Simulation summary

Crystal; Space group; System; Method; Remark; Highest zone-center phonon frequency [cm-1]
Ru3RhSn8; P422; +1% biaxial strain in the (100) plane; MACE-MPA-0 (machine-learned potential); without LO-TO splitting; 167
V6Ga2C; Immm; -; PET-OMat-S (machine-learned potential); without LO-TO splitting; 724
HgSc2Se2Te2; C2; -; DFT (r2SCAN); without LO-TO splitting; 280
Mg2ZnCdPt2O8; Imm2; -; DFT (r2SCAN); without LO-TO splitting; 685
Rb2In2PbSn; P4mm; -; DFT (PBEsol); without LO-TO splitting; 135
BaPtIn3; I4mm; -; BLYP; without LO-TO splitting; 140
ordered CdS0.75Te0.25; Cm; -0.5% uniaxial strain along [100]; DFT (r2SCAN); without LO-TO splitting; 279
Ni8Sn; I4/mmm; -; SevenNet-l3i5 (machine-learned potential); without LO-TO splitting; 254
SrY2F8; C2/m; -1.5% uniaxial strain along [001]; DFT (r2SCAN); without LO-TO splitting; 457
antiperovskite Co3MgC; Pm-3m; -; hybrid DFT (HSE06); "doubtful; without LO-TO splitting"; 609
Pd2B; Pnnm; +1% uniaxial strain along [001]; hybrid DFT (HSE06); without LO-TO splitting; 569
LaZn2Al2; I4/mmm; -; hybrid DFT (HSE06); without LO-TO splitting; 259